Simulation summary

formula & symmetry & functional & calculated band gap [eV] \\
\hline
Si3H(NH2)NCl7 & P1, No. 1 & r²SCAN+D4 & 5.56 \\
RbLiHgCl4 & I-4, No. 82 & HSEsol & 4.58 \\